HSE06 on r²SCAN geometries run on amorphous Ga-Zn-O with Ga:Zn = 1:2, O atom (bonded to 1 Ga and 2 Zn; to 1 Ga and 3 Zn without the defect; 3.77 Å from the defect) at an O vacancy with one H 3.8 Å away (charge -1; as H on metal; the missing O was bonded to 2 Ga and 1 Zn; the metals nearest to the vacant site are Zn at 1.7 Å, Ga at 1.8 Å, Zn at 2.1 Å, Zn at 2.4 Å and Zn at 2.8 Å) (remark: such values missed their lab check; a learned potential made the glass; metals trap two of the electrons, and in HSE06 such forms are almost never as stable as charge +1) finished: quadrupole coupling C_Q of ¹⁷O = 3.84 MHz